We ran r²SCAN on a neutral Sn vacancy in SnSi6 (C2/m) (42-atom cell) and found that its net spin magnetization integrated over the cell is 2 Bohr magnetons and its highest spin magnetic moment among all atomic sites is 0.291 Bohr magnetons.